{"formula": "InSnSe3", "case": "sheet", "xc": "r2SCAN-L", "ionisation energy [eV]": 5.8}